Formula & Symmetry & Theory & Average surface energy γ_avg of the Wulff particle [J/m2] & Area fraction of the dominant facet family in the Wulff shape [%] & Wulff shape flatness & Equilibrium crystal shape (ECS) elongation & Sphericity of the equilibrium crystal shape & Energy of formation for a particle 5 nanometres in size [eV/atom] \\
\hline
Zr6Sb2N & C2/m, No. 12 & PBEsol & 1.659 & 30 & 1 & 1.12 & 0.95 & -0.642 \\
Ti3Zn2In2 & Cmmm & r2SCAN & 1.20 & 31 & 1.379 & 1.02 & 0.92 & -0.018 \\
Sc3AsTe2 & R-3m & r2SCAN+rVV10 & 0.96 & 44 & 1 & 1.08 & 0.92 & -1.311 \\